Calculated properties

At the HISS level, interstitial O near the Al2O3/GaN(0001) interface (5.1 Å into the amorphous Al2O3 from interface 2, the N face, (000-1), of GaN against Al2O3, bonded to 2 Al + 1 O at charge 0, bonded to 3 Al at charge -2) (remark: one site in one model; shallow levels aren't counted) shows a stable charge with the Fermi level at the VBM of GaN of 0.00 e and a stable charge with the Fermi level at the CBM of GaN of -2 e.